First-principles data

Task: estimate the r²SCAN result for monoclinic Zr2Cr4Ni3C3 (C2/c, monoclinic).
Answer: max. atomic-sphere spin moment m_s 1.47 Bohr magnetons and altermagnetic stabilisation energy, min E_other − min E_AM -28 meV per magnetic atom

Q: What does r²SCAN give for orthorhombic Pt3GeBi2 (Cmcm, orthorhombic) (remark: metallic, and in good metals electrons carry most of the heat)?
A: The Pugh's ductility index (B/G) is 3.86, the longitudinal wave velocity is 3.42 km s⁻¹, the sound velocity v_T (shear mode) is 1.50 km s⁻¹, the mean acoustic wave velocity is 1.70 km s⁻¹, the T_Debye is 184 K and the minimum lattice thermal conductivity κ_min is 0.47 W/m·K.